monoclinic HfZr2Ti3N6 (P2/m, no. 10), neutral titanium vacancy (V_Ti) (site 2 of 2), 24-atom cell | DFT (r2SCAN) | electronic density of states near the Fermi level (within about 0.4 eV) 0.338 states/eV per atom
cubic YB6 (yttrium hexaboride) (Pm-3m, no. 221), substitutional bismuth on the yttrium site (Bi_Y), 1 in 8 | DFT (r2SCAN) | electronic density of states near the Fermi level (within about 0.4 eV) 0.178 states/eV per atom
monoclinic Ti2WCo3Al2Ge (Pm, no. 6) | DFT (PBEsol) | electronic density of states near the Fermi level (within about 0.4 eV) 0.773 states/eV per atom
orthorhombic PtNi2CuAl4 (Pmmm, no. 47), substitutional iron on the nickel site (Fe_Ni) (site 2 of 2), 1 in 8 | GAM | electronic density of states near the Fermi level (within about 0.4 eV) 0.359 states/eV per atom | spin polarization ratio near the Fermi energy -5.84 % | M_tot per cell 1.83 Bohr magnetons | highest spin moment of any atom 1.880 Bohr magnetons